Crystal & Space group & Functional & net spin moment [μ_B/atom] \\
\hline
MgInON & Pca2$_1$ & HSE06 & 0.00 \\